Simulation summary

| crystal | symmetry | case | method | result |
|---|---|---|---|---|
| Rh | Fm-3m | O interstitial migration, highest saddle point along the three-dimensional migration path, O with 3 Rh in its first coordination shell | r2SCAN meta-GGA | energy ħω of the lower of the two O modes transverse to the diffusion path (frozen lattice) 76 meV; energy ħω of the higher of the two O modes transverse to the diffusion path (frozen lattice) 76 meV |
| Al | Fm-3m | O–vacancy complex, O coordinated by 3 Al | r2SCAN meta-GGA | smallest ħω of the three localized O modes in a rigid host lattice 39 meV; intermediate ħω of the three localized O modes in a rigid host lattice 69 meV; ħω_max of the three O modes (fixed host) 69 meV |